TaIr2Au (Immm) by MACE-MPA-0 (machine-learned potential) => highest phonon frequency at q = 0 for the cell used in the calculation 153.5 cm⁻¹
GaRhS (Pmn2₁), +2% uniaxial strain along [010] by HSE => longest S bond length in the first coordination shell 2.491 angstrom, avg. transverse strain ε_T -0.667 %
La2ScInO (P4/mmm) by GGA-PBEsol => lowest optical phonon frequency at Γ (imaginary shown as negative) 62.34 cm⁻¹
HfZrTa2Si2 (Cm) by GGA-PBEsol => V/N 17.0 A^3/atom